Simulation summary

BEEF-vdW run on Mg2CdZnTe4 [Cm] finished: electron effective mass = 0.13 m0
SevenNet-0 (machine-learned potential) run on RbLaHgBr6 [P312], at 1 GPa (remark: without LO-TO splitting) finished: ω_max(Γ) = 149 cm-1